compound & space group & case & theory & remark & result \\
\hline
amorphous In-Ga oxide (In:Ga = 1:5) & - & 11 O atoms (those within 4 Å of the defect) at interstitial H (charge -1; as H on metal; nearest metals Ga at 1.5 Å, Ga at 3.0 Å, Ga at 3.0 Å, Ga at 3.2 Å and Ga at 3.3 Å) & r2SCAN & not checked against measurements; a learned potential made the glass; usually not the lowest form at this charge; without the cell's charged background, about 0.2 eV higher per unit of positive charge & mean initial-state O 1s binding-energy shift (relative to the same atoms without the defect) -0.14 eV \\
HfC & #225 & Zn diffusion by exchange with a vacancy, substituting for C, as a complex with a vacant C site & optB86b-vdW on r²SCAN geometries & not checked against measurements; activation energies built on it missed their lab check & migration barrier (in all three dimensions) 3.74 eV; top of the highest hop in which the guest moves (above the lowest guest-vacancy pair) 2.14 eV \\
rutile SnO2 & P42/mnm & Ni on Sn's site, charge -1, spin 3/2, about D2h symmetry, nucleus: Sn with 6 O at 2.03 to 2.09 Å, 3.68 Å from the atom with the most spin, mean of 4 alike & PBEsol on HSE06 geometries & the ground state is unsure; the isotropic part lacks core polarization & isotropic ¹¹⁹Sn hyperfine coupling a -15.1 MHz; axial ¹¹⁹Sn hyperfine coupling b (A∥ = a + 2b) -1.89 MHz \\
silanol-terminated SiO$_{2}$ (α-cristobalite, (101) face) with 4.9 single ≡Si–OH sites per nm² & - & C atom (in C4H10GaO3; bonded to 2 H, C and Ga; one of 2 alike) of the adsorbed product of the step O-GaEt2* + O3 → O-GaEt(CH2CH2-OOOH)* (earlier: GaEt3 binds at O-H and loses Et as C2H6), adsorption density 0.61 nm⁻² & r²SCAN ΔSCF on r²SCAN+rVV10 geometries & not checked against measurements; the product may have lower forms & core-level C 1s binding-energy shift (relative to C bonded to 2 H, C and Ga in gaseous GaEt3) -0.09 eV; initial-state part of the C 1s shift (relative to C bonded to 2 H, C and Ga in gaseous GaEt3) 0.51 eV; final-state (screening) part of the C 1s shift (relative to C bonded to 2 H, C and Ga in gaseous GaEt3) -0.60 eV \\
AlSb & F-43m & Pd on Al's site & G0W0@r²SCAN + r²SCAN+rVV10 relaxation energies & spin-orbit coupling matters here, and is left out; less sure for a partly filled d or f shell; a charge may not be stable; not converged with the cell's size; not checked against measurements & transition level above valence band (-2/-3) 1.80 eV \\
C & Fd-3m & Sc on C's site, charge 0, spin 1/2, about Cs symmetry, nucleus: Sc with 12 C at 1.86 to 2.64 Å, part of the defect, 1.86 Å from the atom with the most spin & DD-PBE0 on HSE06 geometries & - & net spin on the atom (in its Voronoi cell) 0.124 electrons \\
a-InGaZnO (In:Ga:Zn = 2:1:3) & - & Zn atom (bonded to 4 O; 3.72 Å from the defect) at interstitial H (charge -1; as a hydroxyl; nearest metals Zn at 2.1 Å, Zn at 2.3 Å, Zn at 2.4 Å, In at 2.5 Å and In at 2.7 Å) & HSE06 on r²SCAN geometries & such values missed their lab check; a learned potential made the glass; the structure isn't a minimum in HSE06; metals trap two of the electrons, and in HSE06 such forms are almost never as stable as charge +1; includes a lasting rearrangement of the glass & quadrupole coupling C_Q of ⁶⁷Zn 16.2 MHz \\
amorphous In-Zn oxide (In:Zn = 1:2) & - & O atom (bonded to 2 In and 1 Zn; 3.36 Å from the defect) at an O vacancy holding two H (charge 0; as two H on metals; the missing O was bonded to 1 In and 3 Zn; nearest metals Zn at 1.8 Å, In at 1.8 Å, Zn at 2.2 Å, Zn at 2.7 Å and In at 3.2 Å) & r2SCAN & such values missed their lab check; a learned potential made the glass & quadrupole coupling C_Q of ¹⁷O 4.92 MHz; field-gradient asymmetry η 0.40 \\
GaAlSb2 & P-4m2 & Mn on Al's site, an ordered alloy & r²SCAN+rVV10 with HSE06 band edges & spin-orbit coupling matters here, and is left out; less sure for a partly filled d or f shell; this method missed its lab check & transition level above valence band (0/-1) 0.12 eV; transition level below conduction band (0/-1) 0.97 eV \\
reaction Mo(acac)3* + H* → Mo(acac)2* + Hacac* on Mo(110) precovered with 9.1 H per nm² & - & 1.75 nm² cell, Hacac: acetylacetone (enol), acac: acetylacetonate & rev-vdW-DF2 & this method missed its lab check on clean surfaces' barriers; the barrier may be too low, as DFT didn't follow the whole path; DFT didn't follow the whole path & activation barrier from the separately adsorbed reactants 2.73 eV \\
hexagonal La2O3 & P-3m1 & interstitial O, net spin 0 μB at charge 0 and 1 μB at charge -1, in a metastable form at charge -1 & DD-r²SCAN + one-dimensional multiphonon theory with HSE06 coupling & one charge is never the lowest (negative U); from an extrapolated curve; such values missed their lab check badly, and real capture can be far faster & direct multiphonon capture cross-section at 300 K (electron capture at charge 0) 8.1e-15 cm² \\
the reaction SiH2SiH2* → 2 SiH2* on Ni-terminated δ-Ni2Si(100) (axes b < a < c) precovered with 2.9 PF3 per nm² & - & 1.05 nm² cell & harmonic transition-state theory on r²SCAN+rVV10//rev-vdW-DF2 & the same calculation in rev-vdW-DF2 missed its lab check on clean surfaces' barriers; the layer rearranges into a higher form than its reference, and a lower one may exist; an earlier saddle may be higher & log10 of the forward rate constant in s⁻¹ (200 °C) 2.6; log10 of the forward rate constant in s⁻¹ (300 °C) 4.5; log10 of the forward rate constant in s⁻¹ (400 °C) 5.8; log10 of the backward rate constant in s⁻¹ (300 °C, per site at unit coverages) 4.9 \\
gas-phase conversion of Sn(CH$_{3}$O)(CH$_{3}$)$_{3}$ to Sn(CH$_{3}$O)$_{2}$(CH$_{3}$)$_{2}$ via protonolysis by CH$_{3}$OH with release of CH$_{4}$ & - & - & r²SCAN-D4//ωB97X-D3(BJ) & the same calculation in ωB97M-V missed its lab check on activation energies & activation enthalpy at 298 K (from separated reactants, singlet path) 88.9 kJ/mol \\
second intermediate in the aqueous cleavage of the B-O bond of BF2-OSi(OH)3 (a cluster model of borosilicate glass) by two HF & - & 3 further explicit waters, etchant at 1 mol/L, its parts already together, associative path; at this point: adduct & B3LYP-D4/C-PCM & - & B-O distance (bond to the leaving group) 1.531 Å \\
hexagonal BN & - & H–B defect pair (H$_{\mathrm{i}}$–B$_{\mathrm{N}}$), at the measured lattice, charge +1, atom: B with 1 H at 1.29 Å, 2 N at 1.40 Å and 1 B at 1.84 Å, bonded to the defect's own B & r2SCAN & - & Bader charge of B (ground state) 2.10 e; change in the Bader charge of B (from the perfect crystal) -0.12 e \\
monolayer of MoS2 & - & one impact of a neutral 50 eV Ar atom, incident at 55° from the normal, on a line that passes 1.18 Å from S at the top and 1.53 Å from S at the top, slab at 0 K & r²SCAN molecular dynamics & not checked against measurements; one trajectory, not a mean & kinetic energy of the reflected Ar 30.65 eV; share of its energy that the reflected Ar keeps 61.3 %; exit angle of the reflected Ar (from the normal) 58 degrees; scattering angle of the reflected Ar (from its incident direction) 67 degrees \\
corundum (Al$_{2}$O$_{3}$) & - & Al-site Hg (Hg$_{\mathrm{Al}}$), charge +1, spin 1, about C3 symmetry, nucleus: Hg with 6 O at 2.06 to 2.17 Å, part of the defect and with the most spin & PBEsol on HSE06 geometries & the isotropic part lacks core polarization & isotropic ¹⁹⁹Hg hyperfine coupling a -593 MHz; axial ¹⁹⁹Hg hyperfine coupling b (A∥ = a + 2b) -9.95 MHz \\
W$_{2}$N & #141 & N-site Fe (Fe$_{\mathrm{N}}$) & PBEsol on r²SCAN geometries & not checked against measurements; the host's order may not be its lowest & solution energy (against bulk Fe and N2) 4.52 eV \\
amorphous Ga-Zn oxide (Ga:Zn = 5:1) & - & O atom (bonded to 3 Ga; 1.84 Å from the defect) at an O vacancy with two H 2.7 and 4.2 Å away (charge +2; as one H on metal and a hydroxyl; the missing O was bonded to 3 Ga; the metals nearest to the vacant site are Ga at 2.0 Å, Ga at 2.1 Å, Ga at 2.4 Å, Ga at 2.8 Å and Ga at 3.4 Å) & r2SCAN & not checked against measurements; a learned potential made the glass; without the cell's charged background, about 0.2 eV higher per unit of positive charge; with the core hole its sign may differ & initial-state O 1s binding-energy shift (relative to its element's mean in the defect-free film) 0.22 eV; initial-state O 1s binding-energy shift (relative to the same atom without the defect) 0.86 eV \\
a-Si$_{3}$N$_{4}$ with 4.3 NH$_{2}$/nm² and 4.3 NH/nm² & - & etch step (*N)3Si(NH2) + HF(g) + HF(g) → (*N)3SiF + HF(g) + NH3(g) (HF replacing NH2, with a second HF as the proton's relay), initial d(Si-N) = 1.72, 1.75, 1.77, 1.77 Å at the reacting Si, 1.72 Å bond broken, cell area 1.16 nm² & r²SCAN+rVV10 & this method missed its lab check on barriers; a higher saddle may lie on the way; a proton is already shared or passed in the adsorbed state; its edge-sharing tetrahedra may be unusually reactive; one patch of a glass that a learned potential made; one site of one small amorphous model; the saddle covers only a later part of the step; the surface is metastable, as it has a lower form & activation barrier (from the adsorbed state) 1.12 eV \\
aqueous conversion of [NiI2(H2O)4] (octahedral, triplet) to [NiI2(H2O)3] (square pyramidal, triplet) & - & equation balanced using liquid H2O & PBE0-D3(BJ)/SMD//B3LYP-D4 with no outer waters & not checked against measurements & standard Gibbs energy change at 25 °C 14.7 kJ/mol \\
gas-phase protolysis Ru(CH2CHCH2)2(cod) + HCOOH → Ru(CH2CHCH2)(HCOO)(cod) + CH3CHCH2 & - & cod: 1,5-cyclooctadiene & ωB97M-V//ωB97X-D3(BJ) & this method missed its lab check on transition metals' reaction enthalpies & reaction enthalpy at 298 K -30.2 kJ/mol; Gibbs energy of reaction at 100 °C and 1 bar -40.8 kJ/mol; Gibbs energy of reaction at 200 °C and 1 bar -43.4 kJ/mol; Gibbs energy of reaction at 300 °C and 1 bar -45.9 kJ/mol; Gibbs energy of reaction at 400 °C and 1 bar -48.4 kJ/mol \\
reaction MoOCl$_{3}$ + HN(CH$_{3}$)$_{2}$ → MoO(N(CH$_{3}$)$_{2}$)Cl$_{2}$ + HCl in the gas phase & - & - & transition-state theory with Eckart tunneling on r²SCAN-D4//ωB97X-D3(BJ) & the same calculation in ωB97M-V missed its lab check on rates; the pair may be trapped as a complex & log10 of the rate constant in cm³ molecule⁻¹ s⁻¹ (100 °C, high-pressure limit) -16.6; log10 of the rate constant in cm³ molecule⁻¹ s⁻¹ (200 °C, high-pressure limit) -16.3; log10 of the rate constant in cm³ molecule⁻¹ s⁻¹ (300 °C, high-pressure limit) -16.0; log10 of the rate constant in cm³ molecule⁻¹ s⁻¹ (400 °C, high-pressure limit) -15.8 \\
interfacial Si dangling bond with two Si and one Ge neighbours at HfO$_{2}$/SiO$_{2}$ on Si$_{0.75}$Ge$_{0.25}$(001) coherently strained to Si & - & 0.4 Å into the Si0.75Ge0.25 from interface 1, the upper (001) face of Si0.75Ge0.25 against SiO2, total charge -1, reaction: Si-H + H in a bond of the channel → bare Si + H2 & r2SCAN & one path at one site in one model; the bonds that change differ from those named; the same calculation in HSE06 missed its lab check & energy of the initial state relative to the neutral dangling bond alone, H2 in the gas and an electron at the conduction edge of Si0.75Ge0.25 -0.24 eV; energy of the transition state relative to the neutral dangling bond alone, H2 in the gas and an electron at the conduction edge of Si0.75Ge0.25 0.74 eV; energy of the final state relative to the neutral dangling bond alone, H2 in the gas and an electron at the conduction edge of Si0.75Ge0.25 -0.54 eV \\
InGaZnO$_{4}$ & #10 & vacancy–Mg defect pair (Va$_{\mathrm{In}}$–Mg$_{\mathrm{Zn}}$), cations ordered, In site, first shell of 6 O with mean distance 2.19 Å, m$_{tot}$ = 2 μB at q = -1 and 1 μB at q = -2 & HSE06 & the same atoms are lower as another defect; such values missed their lab check & effective phonon energy (charge -1, along the -1/-2 configuration coordinate) 27 meV; relaxation energy (charge -2, from the geometry of charge -1) 1.20 eV; Huang Rhys factor (charge -2, from the geometry of charge -1) 32; effective phonon energy (charge -2, along the -1/-2 configuration coordinate) 33 meV \\
SiH$_{3}$N(CH$_{3}$)$_{2}$ on Si-terminated C54 TiSi$_{2}$(111) with a preadsorbed bromine density of 8.8 × 10¹⁴ atoms/cm² & - & supercell area of 1.36 nm² & rev-vdW-DF2 & this method missed its lab check on clean surfaces; the surface itself rearranges; an adsorbed state may be short-lived; it may split as it lands; the layer has a lower arrangement that the search missed; may include a further rebuilding of the surface; the layer is metastable; it binds differently on the clean surface & change in adsorption energy from the clean surface (positive if weaker) 0.56 eV \\
decomposition of surface-bound Ir(CH$_{2}$CHCH$_{2}$)$_{3}$ to surface-bound Ir(CH$_{2}$CHCH$_{2}$)$_{2}$(CH$_{2}$CCH$_{2}$) and H on Ir(111) with 3.7 coadsorbed NH per nm² & - & supercell area of 1.61 nm² & rev-vdW-DF2 & this method missed its lab check on clean surfaces' barriers; the layer rearranges into a lower form than its reference; counts from the reactant's rearranged layer; the top may be too high, as its layer is in a higher form than the reactant's; the search may have missed a lower arrangement of the layer; the barrier may be too low, as DFT didn't follow the whole path & activation barrier from the adsorbed reactant 0.33 eV \\
bare Ru(0001) & - & band of the symmetric C-H stretch of CH3 bonded to O (one mode per cell) at the reacting site before the step OMe* → O* + CH3* (earlier: OMe is adsorbed alone), 1.0 nm² cell & r²SCAN+rVV10 & such values missed their lab check in r2SCAN+rVV10 & harmonic wavenumber 3000 cm-1; anharmonic wavenumber (Morse estimate) 2869 cm-1; harmonic wavenumber with D in place of H 2144 cm-1 \\
clean InAs(001)-β2(2×4) & - & reaction Sb(CH3)3(g) → Sb(CH3)2* + CH3* (dissociative adsorption) at the two atoms of one dimer (bare As and bare As), the dimer is a top one, 2.96 nm² cell & r²SCAN+rVV10 & not checked against measurements & reaction energy (from the separated reactants to the product, at the best site found) -0.36 eV \\
a-InGaZnO (In:Ga:Zn = 2:1:2) & - & O atom (neighbours Zn at 1.92 Å (which has 4 O), Zn at 1.95 Å (4 O), Zn at 1.96 Å (4 O), In at 2.13 Å (5 O)), undefected host, quenched structure no. 5, broadening width 1 eV, energies corrected to reproduce the experimental peak in ZnO & LAK with a full core hole on r²SCAN geometries & such values missed their lab check; a learned potential made the glass & onset of the O K-edge absorption (where the cross-section reaches 0.25 Mb) 532.17 eV; centroid of the O K-edge absorption (over 528 to 548 eV) 538.96 eV; peak energy of the O K-edge absorption (1st of 4 peaks) 533.9 eV; peak energy of the O K-edge absorption (2nd of 4 peaks) 537.0 eV; peak energy of the O K-edge absorption (3rd of 4 peaks) 539.2 eV; peak energy of the O K-edge absorption (4th of 4 peaks) 544.1 eV \\
amorphous oxide of In and Zn in the atomic ratio 5:1 & - & O atom (bonded to 4 In; 2.45 Å from the defect) at an O vacancy (charge +2; the missing O was bonded to 3 In and 1 Zn; nearest metals Zn at 2.1 Å, In at 2.4 Å, In at 2.5 Å, In at 2.6 Å and In at 3.1 Å) & r2SCAN & not checked against measurements; a learned potential made the glass; without the cell's charged background, about 0.2 eV higher per unit of positive charge; with the core hole its sign may differ & initial-state O 1s binding-energy shift (relative to its element's mean in the defect-free film) 0.66 eV; initial-state O 1s binding-energy shift (relative to the same atom without the defect) 0.48 eV \\
bixbyite-structure In$_{2}$O$_{3}$(111) after fluorination, 10.1 F·nm⁻² & - & etch step *InF3 + *O + HF(g) + HF(g) → *InF3-F + *O-H + HF(g) (HF splitting its H-F bond over InF3 and O, with a second HF as the proton's relay), at a site with one In that starts bonded to O at 2.09, O at 2.17, O at 2.29, F at 2.11, F at 2.16 and F at 2.24 Å, 1.78 nm² cell & rev-vdW-DF2//r²SCAN+rVV10 & not checked against measurements; a higher saddle may lie on the way; a lower path may exist; a surface atom is also pulled from its site; the saddle covers only a later part of the step; the saddle covers only part of the step; the surface has many forms, and lower ones may exist & reverse barrier (from the adsorbed products) 0.37 eV \\